Simulation summary

## Li4AgI5 [I-4, tetragonal]
PBE results
net magnetic moment μ: 0.00 μB/atom

## MgAl2Se4 [P-3m1, trigonal]
HSEsol results
net magnetic moment μ: 0.00 μB/atom

## Cs2(OH)2·H2O [C2]
HSE06 results
computed band gap Eg: 5.40 eV

## YTh2HO5 [P3m1]
PBE results
volume per atom: 14.1 Å3/atom